First-principles data

With r²SCAN, we obtain for Tl2HfF6 in P-3m1 a formation energy of -3.17 eV/atom.